At the DFT (r2SCAN) level, La₈Sn₂Si in C2/m shows a density of states at the Fermi level with spin-orbit coupling of 1.03 per eV per atom.